Calculations on TlSnF₃ (space group #148) with rVV10 yield a ρ of 6.236 g/cm³, a mean NN distance of 2.284 Å, an a of 6.789 Å, a c lattice constant of 15.21 Å and a mean radius of the first coordination shell around the fluorine site of 2.172 Å.